{"compound": "Fe2SeS3", "space_group": "P21, #4", "method": "DFT (r2SCAN)", "volumetric mass density [g cm⁻³]": 5.73, "signed distance to the hull of all other phases (positive above) [meV per atom]": 42, "cohesive energy E_c [eV atom⁻¹]": 3.88}
{"compound": "K3BiO3", "space_group": "Cm, #8", "system": "spin polarization neglected", "method": "DFT (r2SCAN)", "volumetric mass density [g cm⁻³]": 4.03, "cohesive energy E_c [eV atom⁻¹]": 3.38}
{"compound": "2H-AlP", "method": "DFT (r2SCAN)", "volumetric mass density [g cm⁻³]": 2.34, "signed distance to the hull of all other phases (positive above) [meV per atom]": 5, "cohesive energy E_c [eV atom⁻¹]": 4.23, "measured": "AlP (F-43m): cohesive energy = 193 kcal/mol; AlP (cubic, F-43m): density = 2.4 g/cm³ (300 K)"}
{"compound": "CuMn3Ge4O12", "space_group": "Immm", "method": "DFT (r2SCAN)", "volumetric mass density [g cm⁻³]": 6.14, "signed distance to the hull of all other phases (positive above) [meV per atom]": 193, "cohesive energy E_c [eV atom⁻¹]": 4.79}
{"compound": "Ba2CuIrO6", "space_group": "I4/mmm", "method": "DFT (r2SCAN)", "volumetric mass density [g cm⁻³]": 7.84, "cohesive energy E_c [eV atom⁻¹]": 5.01}
{"compound": "Na3Mn2O5", "space_group": "P-1", "method": "r2SCAN+U", "volumetric mass density [g cm⁻³]": 4.13}
{"compound": "RbLa3O5", "space_group": "R3m", "method": "DFT (r2SCAN)", "volumetric mass density [g cm⁻³]": 5.86, "signed distance to the hull of all other phases (positive above) [meV per atom]": 49, "cohesive energy E_c [eV atom⁻¹]": 6.23}
{"compound": "DyPt2ZnSi", "space_group": "P4/nmm, #129", "method": "DFT-PBE", "volumetric mass density [g cm⁻³]": 11.98, "total density of states (TDOS) at E_F [per eV per atom]": 0.63}
{"compound": "Li2SnSe3", "space_group": "R-3, #148", "method": "r2SCAN+rVV10", "volumetric mass density [g cm⁻³]": 4.95, "cohesive energy E_c [eV atom⁻¹]": 3.40, "measured": "Li2SnSe3 (monoclinic): density = 4.078 g/cm³ (single crystal, calculated from X-ray cell)"}
{"compound": "Na4FeO3", "space_group": "Cc", "method": "DFT (r2SCAN)", "volumetric mass density [g cm⁻³]": 2.72, "signed distance to the hull of all other phases (positive above) [meV per atom]": 81, "cohesive energy E_c [eV atom⁻¹]": 3.59, "measured": "density = 2.75 g/cm³ (single crystal)"}
{"compound": "Lu2HgF6", "space_group": "Fm-3m, #225", "method": "DFT (r2SCAN)", "volumetric mass density [g cm⁻³]": 6.83, "cohesive energy E_c [eV atom⁻¹]": 5.35}
{"compound": "KMnFeAs2", "space_group": "I-4m2, #119", "method": "DFT (r2SCAN)", "volumetric mass density [g cm⁻³]": 4.37, "cohesive energy E_c [eV atom⁻¹]": 3.41, "total density of states (TDOS) at E_F [per eV per atom]": 0.15}
{"compound": "CaAu4Bi", "space_group": "F-43m, #216", "method": "DFT (r2SCAN)", "volumetric mass density [g cm⁻³]": 13.49, "signed distance to the hull of all other phases (positive above) [meV per atom]": 7, "cohesive energy E_c [eV atom⁻¹]": 3.44, "total density of states (TDOS) at E_F [per eV per atom]": 0.37}
{"compound": "KRu(SO4)2", "space_group": "R-3, #148", "method": "DFT (r2SCAN)", "volumetric mass density [g cm⁻³]": 3.52, "signed distance to the hull of all other phases (positive above) [meV per atom]": -27, "cohesive energy E_c [eV atom⁻¹]": 4.48}
{"compound": "Cs2Nb3Cl9", "space_group": "C2/m, #12", "method": "r2SCAN+rVV10", "volumetric mass density [g cm⁻³]": 3.69, "signed distance to the hull of all other phases (positive above) [meV per atom]": -13, "cohesive energy E_c [eV atom⁻¹]": 4.26}
{"compound": "AgTlPo", "space_group": "Pnma", "method": "r2SCAN+rVV10", "volumetric mass density [g cm⁻³]": 9.84, "signed distance to the hull of all other phases (positive above) [meV per atom]": 12, "cohesive energy E_c [eV atom⁻¹]": 2.79}
{"compound": "Li5Ni2NbO8", "space_group": "P2", "method": "DFT (r2SCAN)", "volumetric mass density [g cm⁻³]": 4.40, "signed distance to the hull of all other phases (positive above) [meV per atom]": 43, "cohesive energy E_c [eV atom⁻¹]": 4.95}
{"compound": "Y2RuGa3", "space_group": "Cmcm", "method": "DFT (r2SCAN)", "volumetric mass density [g cm⁻³]": 7.27, "signed distance to the hull of all other phases (positive above) [meV per atom]": 77, "cohesive energy E_c [eV atom⁻¹]": 4.48, "total density of states (TDOS) at E_F [per eV per atom]": 0.59}
{"compound": "CrSiO3", "space_group": "Pmma, #51", "method": "r2SCAN+U", "volumetric mass density [g cm⁻³]": 3.43}
{"compound": "CsAu5Se3", "space_group": "P-3m1, #164", "method": "DFT-PBE", "volumetric mass density [g cm⁻³]": 7.05, "signed distance to the hull of all other phases (positive above) [meV per atom]": 54, "cohesive energy E_c [eV atom⁻¹]": 2.94}
{"compound": "GdPtCuZn3", "space_group": "R3m, #160", "method": "r2SCAN+rVV10", "volumetric mass density [g cm⁻³]": 11.15, "cohesive energy E_c [eV atom⁻¹]": 3.82}
{"compound": "KNbWO6", "space_group": "Ima2", "method": "DFT (r2SCAN)", "volumetric mass density [g cm⁻³]": 4.86, "signed distance to the hull of all other phases (positive above) [meV per atom]": 11, "cohesive energy E_c [eV atom⁻¹]": 6.18}
{"compound": "NiZr2S4", "space_group": "C2/m, #12", "method": "DFT (r2SCAN)", "volumetric mass density [g cm⁻³]": 4.75, "signed distance to the hull of all other phases (positive above) [meV per atom]": 86, "cohesive energy E_c [eV atom⁻¹]": 5.46, "total density of states (TDOS) at E_F [per eV per atom]": 0.27}
{"compound": "K2WCl6", "space_group": "Fm-3m, #225", "method": "DFT-PBE", "volumetric mass density [g cm⁻³]": 3.10, "signed distance to the hull of all other phases (positive above) [meV per atom]": -10, "cohesive energy E_c [eV atom⁻¹]": 3.48, "total density of states (TDOS) at E_F [per eV per atom]": 0.75}